First-principles data

Compound & Symmetry & System & Functional & Remark & Result \\
\hline
TaBa$_2$O$_4$ & I4/mmm & +0.8% [001] uniaxial strain & r²SCAN & - & volume 16.1 Å³/atom \\
L12 Ni$_3$Pt & - & uniaxial strain ∥ [110]: +3%, transverse dimensions constant & PET-OMat-S (machine-learned potential) & - & energy relative to the unstrained cell 10.70 meV/atom; uniaxial stress, positive in tension 8.931 GPa \\
InNiY$_2$ & P2$_1$/m & - & r²SCAN & - & density 6.319 g/cm³; mean distance to the nearest neighbour 2.819 Å; lattice constant a 6.133 Å; lattice constant b 4.802 Å; lattice constant c 6.813 Å; β of the conventional cell 113.0 ° \\
Rh$_2$SrO$_6$ & P-31m & - & TM & - & calculated band gap 0.00 eV \\
SnSr$_2$BaO & P4/mmm & - & MS1 & - & volume 29.6 Å³/atom \\
Rh$_8$Fe$_2$NbZrMg$_4$ & I4/mmm & - & GGA-PBEsol & - & formation energy -0.46 eV/atom \\
InGeP & Cm & - & PET-OMat-S (machine-learned potential) & - & formation energy 0.12 eV/atom \\
C6H6BrN & P21/m & at 3 GPa & r²SCAN+D3(BJ) & doubtful: two programs disagree under rVV10 & mean electron effective mass 2.76 m_e \\
ReMoPSb3 & Cm & - & r²SCAN & - & volume 19.4 Å³/atom \\
divanadium carbide & P-3m1 & - & GGA-PBEsol & doubtful & mean Fermi velocity 1.989 10⁵ m/s \\
GaZnNi$_4$N$_2$ & P-6m2 & - & GGA-PBEsol & - & volume 10.4 Å³/atom \\
Mg$_2$ZnS$_3$ & P3m1 & - & HSE & - & calculated smallest direct gap 3.774 eV \\